Al₄HfZrC₅ (space group R3m)
functional: DFT (LDA)
remark: doubtful: it includes the strain energy of another functional's geometry
formation energy: -0.43 eV/atom

WMoO6 (space group P4cc), +2% biaxial strain in the (110) plane, other dimensions held
functional: revPBE
electron effective mass: 0.23 m_e